compound; case; functional; remark; E_bind(H) w.r.t. H_i 5.1 Å into GaN, positive if bound, EF at CBM(GaN) [eV]
F on N's site with added H near the interface of Al2O3 on GaN(0001); interface 1 (Al2O3 on Ga-polar GaN(0001)), 0.4 Å into the GaN; hybrid DFT (HSE06); "one site in one model; includes a wider rearrangement of the stack; not checked against measurements"; 1.27